DFT results

ωB97M-V//ωB97X-V run on gaseous RuHCl4I (remark: spin-contaminated; a species has a lower, rearranged form) finished: multiplicity of the most stable spin state = 3
ωB97M-V//ωB97X-D3(BJ) run on gaseous Mo(HCOO)I3 finished: multiplicity of the most stable spin state = 3
ωB97M-V//ωB97X-D3(BJ) run on gaseous Mo(CH2CHCHCH2)2 finished: multiplicity of the most stable spin state = 3
ωB97M-V//ωB97X-V run on gaseous Ni(NH2)2Cl2 (remark: spin-contaminated; a species has a lower, rearranged form) finished: multiplicity of the most stable spin state = 1